Calculated properties

Fe10SnSi [C2/m, monoclinic]
functional: PBEsol
mean nearest-neighbour (NN) distance of tin for a coordination number of 14: 2.658 Å
mean nearest-neighbour (NN) distance of silicon for a coordination number of 14: 2.632 Å